Simulation summary

## Sc2Pt4AlGe (Amm2), neutral V(Pt) (next to 1 Al, 2 Ge, 4 Pt and 4 Sc), relative to the pure elements, supercell of 24 atoms
rSCAN results
remark: doubtful: it includes the strain energy of another functional's geometry
defect formation enthalpy ΔHf: 2.18 eV